First-principles data

1. Zn6CuCa (space group P4/mmm, no. 123): r2SCAN L* 92, color coordinate a* 2, b* value 4, metric chroma C*ab 5
2. RuFeSi2 (space group P4/mmm, no. 123): r2SCAN maximum ρλ over the transport axes 21.4 ×10⁻¹⁶ Ω m²